DFT results

a-SiO2 functionalized with OH at 4.1 groups/nm², Mg atom (bonded to 6 C, and to 2 O of the surface) of intact adsorbed MgCp2, surface coverage 0.69 nm⁻² by PBEsol ΔSCF on r2SCAN+rVV10 geometries (remark: not checked against measurements; one small patch, and a learned potential made the glass; the surface is metastable, as it has a lower form; partly dissociated, with a bond stretched by over 18%) => Mg 2p3/2 binding energy shift with respect to the Mg atom bonded to 10 C in MgCp2 vapour -0.48 eV